DFT results

We ran DFT (PBEsol) on NaCl-type cesium fluoride and found that its a-axis length is 5.948 Å, its density ρ is 4.794 g/cm³, its mean nearest-neighbour (NN) spacing is 2.974 Å and its closest atom–atom distance is 2.974 Å. Experiment gives it a = 6.05 Å (rock salt, X-ray diffraction) and a density of 4.627 g/cm³ (NaCl structure).